| crystal | symmetry | system | theory | remark | result |
|---|---|---|---|---|---|
| otherwise hydrogen-saturated 2×1 silicon (001) surface | - | band of the twist of GeH2 bonded to two Si (mixed with the wag of GeH2 bonded to two Si; one mode per cell) at the reacting site before the step Cl* + H* → HCl(g) (with one atom from each of two neighbouring top atoms that aren't dimerised (GeH-Cl and GeH-H); each site atom also has an outer H), 2.4 nm² surface cell | DFT-PBEsol | not checked against measurements; rough, from few k-points | IR band intensity per simulation cell (sum over both field directions parallel to the surface) 22 km/mol |
| clean (110) facet of W | - | reaction Hf(NEtMe)4 → Hf(NEtMe)3* + NEtMe* (Hf(NEtMe)4 = tetrakis(ethylmethylamido)hafnium) at a full inhibitor layer of butanal (bound by butanal → C4H7O* + ½ H2; 4.0 per nm²), surface cell area 1.48 nm², p = 10 Pa | transition-state theory on r2SCAN+rVV10 | not checked against measurements; from a constrained structure, not a true saddle; the inhibitors move aside, over an unknown barrier; with estimated vibrations | log10 of the frequency factor for reaction of the adsorbed molecule in s⁻¹ at 250 °C 9.6; log10 of the forward rate constant from the adsorbed state (s⁻¹) at 250 °C -28.9 |
| single Ru atom on suspended single-layer 1H-MoTe2 with one V_Te in the top face | - | - | HSE06+rVV10 on r2SCAN+rVV10 geometries | not checked against measurements; from below, a trap on the path costs more to leave | crossing barrier from the upper face to the lower face, with the landed adatom as initial state 3.15 eV; penetration barrier from below, relative to the landing site 0.39 eV |
| monoclinic HfZrO4 | Pc, #7 | vacant Hf site (Va(Hf)), polar orthorhombic phase, Hf and Zr in alternate (001) planes, charge -1, spin 1/2, about C1 symmetry, nucleus: Zr with 7 O at 1.98 to 2.29 Å, 4.63 Å from the atom with the most spin | PBEsol on HSE06 geometries | the state is in doubt; the isotropic part lacks core polarization | b(⁹¹Zr) (axial hf coupling, A∥ = a + 2b) -1.27 MHz |